Crystal, Method, Zr-Cl distance in the transition state (breaking bond) [Å], Cl-Si distance in the transition state (forming bond) [Å], Magnitude of the transition state's imaginary frequency (rigid slab) [cm-1], Net Bader charge on the adsorbate in the transition state [e], Zero-point correction to the forward barrier [eV]
the reaction ZrCl4* + Si* → ZrCl3* + SiCl* on Si-terminated ZrSi2(021) (axes c < a < b), rev-vdW-DF2, 2.66, 2.55, 43, -0.48, -0.01